Calculated properties

We ran MACE-MPA-0 (machine-learned potential) on InAlP2 (P-4m2) (at 2 GPa) and found that its volume is 23.0 Å^3/atom. When Co4CuAg (P4/mmm) is calculated with EAM (force field), the volume is 12.4 Å^3/atom.